tetragonal BaPb4Se5 (space group I4/m, #87) | r2SCAN+rVV10 | hole mass in the heaviest direction: 0.66 mₑ | holes' distance to the next band at their edge: 0.42 eV | electrons' least distance to the next band, among the states near their edge: 0.44 eV | holes' least distance to the next band, among the states near their edge: 0.17 eV | mean mass of the heavier carrier: 0.46 mₑ